Q: What does r2SCAN meta-GGA give for Ni5CuZn4 (space group P4/mmm)?
A: The E_f is -0.18 eV atom⁻¹.

Q: What does r²SCAN+U give for CrV(PO4)2 (space group P1)?
A: The magnetization M is 0.03 Bohr magnetons per atom.

Task: estimate the r2SCAN meta-GGA result for Ba3Zr2O6 (space group I4/mmm).
Answer: elastic modulus c11 241 GPa, elastic modulus c12 69.9 GPa, elastic modulus c13 48.7 GPa, elastic modulus c33 127 GPa, elastic modulus c44 48.1 GPa and elastic modulus c66 71.4 GPa

Task: estimate the r2SCAN meta-GGA result for Sc2InN (space group R-3m).
Answer: bare intraband plasma frequency ħω_p 4.43 eV, minimum unscreened plasma energy over polarizations 2.86 eV, lowest plasmon energy 13.30 eV, solar energy absorption of an opaque layer 50 %, daylight transmittance of a 10 nm film 34 % and spectral extent of optical hyperbolicity 0.00 eV